Calculated properties

[PBE] Si4GeC3 [P-43m], Sn substituting for Si, 1 in 16: cell parameter a = 4.738 Å, mean dopant–neighbour distance over the 4 closest atoms = 2.276 Å, atomic volume change ΔΩ/Ω_0 = 2.491 %
[LDA] Ti2Ni2GeSi (010) surface [P2_1/m], 5.5 Å thick film: density of states within about 0.2 eV of the Fermi energy = 1.182 states/eV per atom
[rVV10] Ti4PdPt3Sn3Si [R3m]: m_e* = 1.46 m_0
[PBEsol] PtNi3 (110) surface [P4/mmm], 5.6 Å thick film: magnetic moment = 0.7 μB per atom